DFT results

Task: estimate the r²SCAN+rVV10 result for Sc2FeAlC in P4/mmm (P = 9 GPa).
Answer: density of states within about 0.2 eV of the Fermi level 0.453 states/eV per atom

Task: estimate the HSEsol result for Au6In in R-3.
Answer: density of states within about 0.2 eV of the Fermi level 0.246 states/eV per atom

Q: What does PBEsol give for Mn4NiAl5 in P4/mmm?
A: The density of states within about 0.2 eV of the Fermi level is 0.505 states/eV per atom, the spin polarisation near the Fermi level is -32.53 % and the largest spin moment on one atom is 2.222 μB.

Task: estimate the optB88-vdW result for Ta2W2Co in I4/mmm (remark: not the ground state).
Answer: density of states within about 0.2 eV of the Fermi level 1.020 states/eV per atom, spin polarisation near the Fermi level 16.77 % and largest spin moment on one atom 0.356 μB

Task: estimate the r²SCAN+D3(BJ) result for Sc5AsTe4 in Immm.
Answer: density of states within about 0.2 eV of the Fermi level 0.677 states/eV per atom

Task: estimate the LDA result for ordered TiIn0.5Al0.5 in P4/mmm (-1.6% biaxial strain parallel to (100)).
Answer: density of states within about 0.2 eV of the Fermi level 0.820 states/eV per atom, mean Fermi velocity 3.076 10⁵ m/s, energy relative to the unstrained cell 6.247 meV/atom and mean in-plane stress, positive in tension -3.733 GPa

Q: What does v2-sregTM give for Ca2Mg2AgAu3Zn2 in C2?
A: The density of states within about 0.2 eV of the Fermi level is 0.412 states/eV per atom.

Q: What does PBEsol give for In3NiAl3Ge2 in P-62m?
A: The density of states within about 0.2 eV of the Fermi level is 0.334 states/eV per atom, the shear modulus (Hill average) is 28.22 GPa, the Young's modulus (Hill average) is 75.41 GPa, the elastic constant C11 is 108.8 GPa, the elastic constant C12 is 70.30 GPa and the elastic constant C13 is 51.20 GPa.

Q: What does PBEsol give for SrNiPdSi in R3m?
A: The density of states within about 0.2 eV of the Fermi level is 0.554 states/eV per atom and the mean Fermi velocity is 5.740 10⁵ m/s.

Task: estimate the WC result for Ag2Nb2SeS5 in Cm.
Answer: density of states within about 0.2 eV of the Fermi level 0.064 states/eV per atom

Task: estimate the HSE06 result for Y2Cu2In in P4/mbm.
Answer: density of states within about 0.2 eV of the Fermi level 0.631 states/eV per atom

Q: What does PBEsol give for B1 CdO (+1% biaxial strain parallel to (001))?
A: The density of states within about 0.2 eV of the Fermi level is 0.205 states/eV per atom, the mean Fermi velocity is 2.259 10⁵ m/s, the energy relative to the unstrained cell is 1.577 meV/atom and the mean in-plane stress, positive in tension is 1.901 GPa.

Task: estimate the PBEsol+D3(BJ) result for AgAuS2 in C2/m (+2.25% biaxial strain parallel to (010)).
Answer: density of states within about 0.2 eV of the Fermi level 0.155 states/eV per atom, mean Fermi velocity 4.714 10⁵ m/s, energy relative to the unstrained cell 4.335 meV/atom and mean in-plane stress, positive in tension 1.768 GPa

Q: What does LDA give for BaYZn2Ga2 in P-3m1?
A: The density of states within about 0.2 eV of the Fermi level is 0.480 states/eV per atom.

Task: estimate the vdW-DF2 result for CaCuO2 in Cmmm (P = 16 GPa).
Answer: density of states within about 0.2 eV of the Fermi level 0.264 states/eV per atom

Q: What does rMS-RPBEl give for Nb3Pd2 in I4/mmm?
A: The density of states within about 0.2 eV of the Fermi level is 0.741 states/eV per atom.

Q: What does AM05 give for PtAg3Cu4 in Pmm2 (+1.5% biaxial strain in the (010) plane, other dimensions held)?
A: The density of states within about 0.2 eV of the Fermi level is 0.248 states/eV per atom.

Q: What does r²SCAN+D3(BJ) give for Hf2VSe4Te2 in C2/m (at 6 GPa)?
A: The density of states within about 0.2 eV of the Fermi level is 0.331 states/eV per atom, the spin polarisation near the Fermi level is 48.76 % and the largest spin moment on one atom is 1.645 μB.

Task: estimate the LAK result for Zr5S4 in I4/m.
Answer: density of states within about 0.2 eV of the Fermi level 0.688 states/eV per atom

Task: estimate the WC result for Zr2O in P-3m1 (lattice parameters set to Ti2O values).
Answer: density of states within about 0.2 eV of the Fermi level 0.557 states/eV per atom and mean Fermi velocity 3.867 10⁵ m/s

Task: estimate the PBEsol result for Sc5PdGe4 in P4/mmm.
Answer: density of states within about 0.2 eV of the Fermi level 0.784 states/eV per atom

Q: What does HSE06 give for CrPdP in P-62m (120-degree spin ordering)?
A: The density of states within about 0.2 eV of the Fermi level is 0.356 states/eV per atom and the largest spin moment on one atom is 3.309 μB.

Q: What does PBEsol give for TaMo2Si2C5 in P3m1?
A: The density of states within about 0.2 eV of the Fermi level is 0.564 states/eV per atom.

Task: estimate the HSE06 result for Nb4W5 in P-3m1.
Answer: density of states within about 0.2 eV of the Fermi level 0.500 states/eV per atom